Computed values

[r2SCAN+rVV10 and r2SCAN] Au2BaSSe3Sn (P1): maximum longitudinal piezoelectric coefficient e_33* = 0.19 C/m², maximum longitudinal piezoelectric strain coefficient = 12.5 pC/N, largest shear piezoelectric modulus d = 17.6 pC/N, hydrostatic d coefficient magnitude = 2.4 pC/N, largest longitudinal piezoelectric voltage constant = 91.3 mV m/N, highest electromechanical coupling constant K² (thickness mode) = 0.6 %
[r2SCAN] ZnGaAsS (R3m): conduction-band Fröhlich electron–phonon coupling constant = 0.237, electron-polaron binding energy E_b = 9.0 meV, effective mass of the electron polaron = 0.14 m0, Fröhlich coupling constant α for holes = 0.428, polaron binding energy for holes = 16 meV, polaron-renormalized hole effective mass = 0.45 m0
[HSE06 + SOC] P-AuBr, negative charge carriers (e⁻): absolute Seebeck coefficient S(T = 600 K) at doping level N = 1e+18 cm⁻³ = -621 μV/K, absolute Seebeck coefficient S(T = 600 K) at doping level N = 1e+19 cm⁻³ = -426 μV/K, absolute Seebeck coefficient S(T = 600 K) at doping level N = 1e+20 cm⁻³ = -251 μV/K, absolute Seebeck coefficient S(T = 600 K) at doping level N = 1e+21 cm⁻³ = -123 μV/K
[r2SCAN+rVV10] AgCN4H4 (P-1): per-axis rms displacement of Ag atoms from equilibrium at 298 K = 0.166 angstrom, per-axis rms displacement of C atoms from equilibrium at 298 K = 0.138 angstrom, per-axis rms displacement of N atoms from equilibrium at 298 K = 0.156 angstrom, per-axis rms displacement of H atoms from equilibrium at 298 K = 0.201 angstrom